formula & symmetry & case & method & remark & zirconium-91 principal hyperfine coupling (smallest in magnitude) [MHz] & intermediate-magnitude principal value of the ⁹¹Zr hyperfine tensor [MHz] & ⁹¹Zr hyperfine interaction tensor eigenvalue of greatest magnitude [MHz] \\
\hline
monoclinic ZrO2 & #14 & substitutional Os on the Zr site, charge -1, spin 1/2, about C1 symmetry, nucleus: Zr with 7 O at 2.04 to 2.29 Å, 3.34 Å from the atom with the most spin & HSE06 hybrid DFT & hardly checked against measurements for such a metal; the isotropic part is numerically unsure by about 3 MHz; the isotropic part lacks core polarization & -8.92 & -9.26 & -11.2 \\